Within r²SCAN, FeRhGe (space group #189) is found to have a shear modulus of 61 GPa and a Young's modulus of 165 GPa.
CaPb3OSe3 (space group #123) was studied in r2SCAN+rVV10, where its shear modulus equals 32 GPa and its Young's modulus equals 81 GPa.